Calculated properties

1. hexagonal La2O3, Zn_La, charge +2, spin 3/2, about C3v symmetry, nucleus: La with 7 O at 2.34 to 2.76 Å, 2.75 Å from the atom with the most spin, mean of 3 alike: r²SCAN on HSE06 geometries (remark: a lower, rearranged state exists; the ground state is unsure; the isotropic part lacks core polarization) A_iso(¹³⁹La) -8.28 MHz, anisotropic HF constant b of ¹³⁹La (defined by A∥ = a + 2b) 0.72 MHz
2. amorphous indium gallium zinc oxide with an atomic ratio of In:Ga:Zn = 1:2:1, O atom (bonded to 3 In; 3.12 Å from the defect) at an O vacancy holding two H (charge 0; as two H on metals; the missing O was bonded to 2 In, 1 Ga and 1 Zn; nearest metals Zn at 2.1 Å, In at 2.2 Å, Ga at 2.3 Å, In at 2.4 Å and In at 3.3 Å): r2SCAN meta-GGA (remark: such values missed their lab check; a learned potential made the glass) NQCC C_Q for ¹⁷O 4.73 MHz, electric field gradient asymmetry parameter 0.56
3. Al/Gd co-doped HfO2 (6.25/6.25 cat.%, antipolar o-phase, Pbca) with 3.12% of its O sites vacant for charge balance, fully relaxed, single Hf28Al2Gd2O62 SQS: HSE06 on r²SCAN+rVV10 geometries (remark: not checked against measurements; the polar phase is strongly distorted; 4f levels left out) offset of the highest occupied level from that of the polar Pca2_1 phase, aligned at the anions -0.09 eV, lowest unoccupied level relative to that of the polar Pca21 phase, aligned at the anions -0.13 eV
4. amorphous Ni3Al, melt-quenched, begun with parallel moments: DFT (PBEsol) (remark: a learned potential made the glass) d_min(Al–Al) 2.57 Å, minimum Al–Ni pair distance r_min 2.25 Å, d_min(Ni–Ni) 2.22 Å